Simulation summary

## amorphous phase of InGaZnO4 (3 K/ps quench), In atom (bonded to 6 O at 2.08 to 2.41 Å), defect-free, melt-quenched sample 5
LAK on r2SCAN geometries results
remark: such values missed their lab check, which had only other elements; a learned potential made the glass
¹¹⁵In C_Q: 237 MHz